Computed values

At the r2SCAN+rVV10 level, hexagonal molybdenum disulfide (P63/mmc, hexagonal) (temperature: 300) shows a lattice thermal conductivity in its best direction at 300 K by the Boltzmann equation in r2SCAN of 99.93 W/(m K), a mean lattice thermal conductivity with one isotope of each element at 300 K by the Boltzmann equation in r2SCAN of 81.45 W/(m K), a share of the heat-carrying phonons' scattering that is by four-phonon collisions at 300 K by the Boltzmann equation in r2SCAN of 1.7 %, a free path beyond which half of the heat is carried at 300 K by the Boltzmann equation in r2SCAN of 157.2 nm, a lattice thermal conductivity along a at 300 K by the Boltzmann equation in r2SCAN of 99.93 W/(m K) and a lattice thermal conductivity along b at 300 K by the Boltzmann equation in r2SCAN of 99.93 W/(m K). In the lab, it shows a thermal conductivity of 50 W/(m K) (in the basal plane, bulk). At the r2SCAN+rVV10 level, NH4Na2Tl3Be2InAlF14 (P1) shows a density of 5.22 g/cm³, an energy above competing phases of 18 meV/atom and a cohesive energy of 4.32 eV/atom. At the r2SCAN level, rhombohedral ZrTaB4 (R-3m, rhombohedral) shows an energy of formation of -0.9 eV per atom. At the r2SCAN level, MgZn3O4 (P-43m) shows an energy of formation of -1.9 eV per atom.